Q: What does harmonic transition-state theory on optB88-vdW//rev-vdW-DF2 give for the reaction Mo(N(CH3)2)4* → Mo(N(CH3)2)3* + N(CH3)2* on Mo(321) precovered with 3.0 N(CH3)2 per nm² (1.67 nm² cell) (remark: the same calculation in rev-vdW-DF2 missed its lab check on clean surfaces' barriers; may be too fast, as any rise to the separated fragments isn't counted)?
A: The lg(k_fwd/s⁻¹) at 200 °C is 9.9, the lg(k_fwd/s⁻¹) at 300 °C is 10.5, the lg(k_fwd/s⁻¹) at 400 °C is 10.9 and the common logarithm of the reaction probability per surface collision from the gas phase at 300 °C, layer blocking not included is 0.0.

Task: estimate the r2SCAN+rVV10 result for the etch step (*Ge)2(*GeH)Ge(OH) + HF(g) + H2O(g) → (*Ge)(*GeH)GeF(OH) + *GeH + H2O(g) (HF breaking the Ge-Ge back bond, with H2O as the proton's relay) on slab of Ge(100)-(2×1) with one OH and one H bonded to every dimer, OH lining one side of the row and H the other (at the Ge that starts bonded to O at 1.80, Ge at 2.44, Ge at 2.45 and Ge at 2.52 Å, whose 2.44 Å bond breaks, 1.28 nm² cell) (remark: its k-points omit Γ, so the gap may be too wide).
Answer: slab valence band maximum (VBM) including surface states, relative to vacuum, before reaction -5.08 eV, energy of the lowest unoccupied state of the initial slab, referenced to vacuum -3.68 eV and E_HOMO of the reacted slab (E_vac = 0, any gas product removed) -5.43 eV